Simulation summary

When Co1 Fe4 Mo5 O30 Sr10 (P1) is calculated with HSE, the calculated Eg is 0.91 eV.
We ran r2SCAN+rVV10 on Br6 Pb4 Se1 (Imm2) and found that its electron effective mass m* is 0.38 m_e.
We ran r2SCAN+rVV10 on S (Cc) and found that its slope of Eg versus pressure is -45.9 meV/GPa, its calculated derivative of the band gap with respect to ln V is 0.30 eV, its calculated direct band gap deformation potential ∂Eg,dir/∂ln V is 0.45 eV and its bulk modulus under hydrostatic loading is 6.6 GPa. When S (orthorhombic, Fddd) is measured, the pressure slope of the gap is -74 meV/GPa (298 K, indirect gap, up to 25 GPa, optical absorption) and the bulk modulus is 7.7 GPa.
When C₂₀H₃₀N₂O₆P₂ (P-1) is calculated with HSE, the calculated Eg is 4.41 eV.
We ran r²SCAN on CaBiAlO4 (Cmcm) and found that its electron effective mass m* is 0.94 m_e.
We ran r2SCAN+rVV10 on Co5 Pd1 Te12 (C2/m) and found that its ρ × λ (worst axis) is 96.1 ×10⁻¹⁶ Ω m².
We ran r²SCAN on La (Im-3m) and found that its absorptive part of the interband relative permittivity at 0.5 eV is 92, its absorptive part of the interband relative permittivity at 0.75 eV is 88, its absorptive part of the interband relative permittivity at 1 eV is 42, its absorptive part of the interband relative permittivity at 1.25 eV is 24, its absorptive part of the interband relative permittivity at 1.5 eV is 21 and its absorptive part of the interband relative permittivity at 2 eV is 21.
When Cu2AlCrO4 (P-3m1) is calculated with r2SCAN+U, the DOS effective mass md* of the conduction band is 2.1 m_e, the effective density of states in the conduction band at 300 K is 7.6e+19 cm⁻³, the energy separation to the next conduction band of the same spin is 0.06 eV, the mh* is 4.3 m_e, the mdh* is 10 m_e and the effective density of states in the valence band at 300 K is 8.2e+20 cm⁻³.